When an O atom (bonded to 1 In, 1 Ga and 1 Zn; 3.37 Å from the defect) at an O vacancy (charge +2; the missing O was bonded to 1 In, 1 Ga and 1 Zn; nearest metals Ga at 2.1 Å, In at 2.4 Å, Zn at 2.4 Å, Zn at 2.8 Å and In at 3.2 Å) in underdense amorphous InGaZnO4 of density 5.24 g/cm³ is calculated with r2SCAN (remark: not checked against measurements; a learned potential made the glass; without the cell's charged background, about 0.2 eV higher per unit of positive charge; with the core hole its sign may differ), the ΔEB(O 1s, initial state) with respect to the pristine-film O average is 0.18 eV and the change in the atom's initial-state O 1s binding energy on introducing the defect is 0.51 eV.
We ran r2SCAN on an O atom (bonded to 1 In, 1 Ga and 2 Zn; 3.86 Å from the defect) at interstitial H (charge -1; as a hydroxyl; nearest metals In at 2.5 Å, Zn at 2.7 Å, Zn at 2.7 Å, Zn at 2.7 Å and Zn at 2.7 Å) in amorphous phase of In-Ga-Zn-O with 1:1:4 cation stoichiometry (remark: not checked against measurements; a learned potential made the glass; metals trap two of the electrons, and in HSE06 such forms are almost never as stable as charge +1; includes a lasting rearrangement of the glass; without the cell's charged background, about 0.2 eV higher per unit of positive charge; with the core hole its sign may differ) and found that its ΔEB(O 1s, initial state) with respect to the pristine-film O average is 0.12 eV and its change in the atom's initial-state O 1s binding energy on introducing the defect is 0.04 eV.
When an O atom (bonded to 1 In and 2 Ga; 2.48 Å from the defect) at an O vacancy holding one H (charge -1; as H on metal; the missing O was bonded to 1 In, 1 Ga and 2 Zn; nearest metals Zn at 1.4 Å, Ga at 1.6 Å, Zn at 2.3 Å, In at 2.4 Å and Ga at 3.4 Å) in amorphous phase of In-Ga-Zn-O with 1:3:2 cation stoichiometry is calculated with r2SCAN (remark: not checked against measurements; a learned potential made the glass; it may ionize in a larger cell; metals trap two of the electrons, and in HSE06 such forms are almost never as stable as charge +1; without the cell's charged background, about 0.2 eV higher per unit of positive charge; with the core hole its sign may differ), the ΔEB(O 1s, initial state) with respect to the pristine-film O average is -0.28 eV and the change in the atom's initial-state O 1s binding energy on introducing the defect is -0.35 eV.
When an O atom (bonded to 3 Ga; 2.77 Å from the defect) at an O vacancy (charge 0; the missing O was bonded to 1 In and 2 Ga; nearest metals Ga at 1.5 Å, Ga at 1.5 Å, In at 2.3 Å, Ga at 2.7 Å and Ga at 3.5 Å) in amorphous phase of In-Ga-Zn-O with 2:3:1 cation stoichiometry is calculated with r2SCAN (remark: not checked against measurements; a learned potential made the glass; with the core hole its sign may differ), the ΔEB(O 1s, initial state) with respect to the pristine-film O average is 0.23 eV and the change in the atom's initial-state O 1s binding energy on introducing the defect is -0.06 eV.
We ran r2SCAN on an O atom (bonded to 3 In and 1 Ga; 2.56 Å from the defect) at an O vacancy (charge 0; the missing O was bonded to 2 In, 1 Ga and 1 Zn; nearest metals Zn at 1.4 Å, In at 2.3 Å, In at 2.4 Å, Ga at 2.4 Å and Zn at 3.5 Å) in amorphous In-Ga-Zn oxide (In:Ga:Zn = 2:1:1) (remark: not checked against measurements; a learned potential made the glass; it may ionize in a larger cell; with the core hole its sign may differ) and found that its ΔEB(O 1s, initial state) with respect to the pristine-film O average is 0.83 eV and its change in the atom's initial-state O 1s binding energy on introducing the defect is 0.45 eV.
When an O atom (bonded to 2 In and 1 Ga; 3.41 Å from the defect) at an O vacancy (charge +2; the missing O was bonded to 2 In and 1 Zn; nearest metals In at 2.3 Å, In at 2.4 Å, Zn at 2.8 Å, In at 2.8 Å and In at 3.1 Å) in amorphous phase of In-Ga-Zn-O with 2:1:2 cation stoichiometry is calculated with r2SCAN (remark: not checked against measurements; a learned potential made the glass; without the cell's charged background, about 0.2 eV higher per unit of positive charge; with the core hole its sign may differ), the ΔEB(O 1s, initial state) with respect to the pristine-film O average is 0.04 eV and the change in the atom's initial-state O 1s binding energy on introducing the defect is -0.01 eV.